Simulation summary

With PET-MAD-S 1.6 (machine-learned potential), we obtain for the (001) surface of SrGeN2 (P21/c) (5.2 Å film) a surface energy of 1.26 J/m².